{"compound": "amorphous InGaZnO4 of low density (4.75 g/cm³)", "system": "O atom (neighbours Ga at 1.83 Å (which has 4 O), Zn at 2.03 Å (4 O), In at 2.08 Å (4 O); 2.61 Å from the defect) at interstitial H (charge -1; as H on metal; nearest metals Zn at 1.7 Å, In at 2.1 Å, Zn at 2.9 Å, In at 2.9 Å and Ga at 3.3 Å)", "method": "r²SCAN", "remark": "not checked against measurements; a learned potential made the glass; usually not the lowest form at this charge; without the cell's charged background, about 0.2 eV higher per unit of positive charge; with the core hole its sign may differ", "initial-state O 1s core-level binding energy shift relative to the O average in the defect-free film [eV]": -0.58, "initial-state chemical shift of the O 1s XPS binding energy from the same atom's defect-free value [eV]": -1.12}